DFT results

[r2SCAN] copper (Cu) (Fm3̄m), interstitial H paired with F substituting for Cu, 108-site supercell (remark: not checked against measurements): binding energy (of the most stable configuration found, positive if they attract) = 0.298 eV